Nb18Sb11Te31 [P3m1] by r²SCAN+rVV10 => B_0 74 GPa
Cu3YSr2O6 [P4/mmm] by r2SCAN => B_0 120 GPa